Simulation summary

aluminum nitride, Hf–Ca defect pair (HfAl–CaAl), charge -1, spin 1/2, about C1 symmetry, nucleus: Al with 4 N at 1.81 to 1.90 Å, 3.29 Å from the atom with the most spin by DD-PBE0 on HSE06 geometries (remark: the isotropic part lacks core polarization) → isotropic ²⁷Al hyperfine coupling a 34.6 MHz, axial ²⁷Al hyperfine coupling b (A∥ = a + 2b) 1.67 MHz
corundum (aluminum oxide), Mg–Ge defect pair (MgAl–GeAl), charge -1, spin 1/2, about C3 symmetry, nucleus: Al with 6 O at 1.84 to 1.99 Å, 3.5 Å from the atom with the most spin, mean of 3 alike by PBEsol on HSE06 geometries (remark: this charge is never the stable one; the isotropic part lacks core polarization) → isotropic ²⁷Al hyperfine coupling a 9.08 MHz, axial ²⁷Al hyperfine coupling b (A∥ = a + 2b) 0.62 MHz